## fluorine-passivated Si(100)-2×1 surface with one fluorine atom on each dimer atom, etch step (*Ge)(*Si)SiF2 + HF(g) → (*Ge)SiF3 + *SiH (HF breaking the Si-Si back bond; once the site has reacted with 1 F2; Ge in place of one of the site's Si neighbours), periodic slab with a lateral area of 1.18 nm²
HSE06-D3(BJ)//r2SCAN+rVV10 with a ωB97M-V cluster correction results
remark: not checked against measurements
adsorption energy of the pre-reaction complex (negative if exothermic): -0.30 eV
reaction energy ΔEr (product relative to isolated reactants): -1.30 eV

## α-cristobalite SiO2(101) with 4.9 single silanols per nm², reaction O-H* + AlMe2(OiPr) → O-AlMe2* + iPrOH (first ligand exchange), 1.63 nm² cell
RPBE//r2SCAN+rVV10 results
remark: not checked against measurements
energy of adsorption of the unreacted species (exothermic taken as negative): -0.31 eV
overall reaction energy ΔE (isolated reactants → isolated products): -0.36 eV
overall reaction energy at the most favourable site found (isolated reactants → isolated products): -0.52 eV
reaction energy from isolated reactants to adsorbed products (before desorption): -0.95 eV
gaseous product desorption energy: 0.58 eV

## Si(110) surface with all other surface sites capped by H, reaction Si2H6(g) → Si2H5* + H* (dissociative adsorption) at two bonded surface atoms (bare Ge and bare Ge), 1.25 nm² slab cell
rev-vdW-DF2//r2SCAN+rVV10 results
remark: not checked against measurements
precursor-state adsorption energy before reaction (negative = bound): -0.39 eV
ΔE_rxn from the separated reactants to the product: -1.50 eV